Computed values

crystal & symmetry & case & functional & remark & result \\
\hline
CuAu-ordered GaAlAs2 & P-4m2 & Ta on Ga's site, an ordered alloy & r²SCAN & - & nearest-neighbour distance d_NN of Ta (neighbour: As), charge +2 2.49 Å; distance of the Ta atom from the lattice site, charge +2 0.03 Å; nearest-neighbour distance d_NN of Ta (neighbour: As), charge +1 2.51 Å; distance of the Ta atom from the lattice site, charge +1 0.02 Å; nearest-neighbour distance d_NN of Ta (neighbour: As), charge 0 2.54 Å; distance of the Ta atom from the lattice site, charge 0 0.02 Å \\
AlAs & - & tantalum replacing aluminum & r²SCAN & - & nearest-neighbour distance d_NN of Ta (neighbour: As), charge +2 2.49 Å; distance of the Ta atom from the lattice site, charge +2 0.06 Å; nearest-neighbour distance d_NN of Ta (neighbour: As), charge +1 2.52 Å; distance of the Ta atom from the lattice site, charge +1 0.06 Å; nearest-neighbour distance d_NN of Ta (neighbour: As), charge 0 2.53 Å; distance of the Ta atom from the lattice site, charge 0 0.03 Å \\
alpha-As₂Te₃ & - & tantalum replacing arsenic, on the 4i site with 6 Te neighbours at a mean 2.87 Å & r2SCAN+rVV10 & this charge state isn't settled & nearest-neighbour distance d_NN of Ta (neighbour: As), charge -2 2.47 Å; distance of the Ta atom from the lattice site, charge -2 0.56 Å \\